transition-state theory with Eckart tunneling on PBE0-D3(BJ)//ωB97X-D3(BJ) predicts that the gas-phase ligand exchange MoO2(acac)2 + SiH2I2 → MoO2(acac)I + SiH2IOC(CH3)(CHC(CH3)(O)) (acac: acetylacetonate) (remark: not checked against measurements; a far lower saddle may exist) has a log10 of the bimolecular rate constant in cm³/(molecule·s) at 100 °C (high-pressure limit) of -20.5, a log10 of the bimolecular rate constant in cm³/(molecule·s) at 200 °C (high-pressure limit) of -19.7, a log10 of the bimolecular rate constant in cm³/(molecule·s) at 300 °C (high-pressure limit) of -19.2 and a log10 of the bimolecular rate constant in cm³/(molecule·s) at 400 °C (high-pressure limit) of -18.8.
r²SCAN+rVV10 on r²SCAN geometries gives an extra Y atom in amorphous SiBCN with 8% H (charge +3, Fermi level at mid-gap, mean over cells' lowest sites) (remark: not checked against measurements; the glass is a bond-switching model; the guest binds to a flaw of the glass in some cells; the glass settled further in some cells) an incorporation energy with respect to bulk Y of -1.35 eV and a solution energy relative to a free Y atom of -5.68 eV.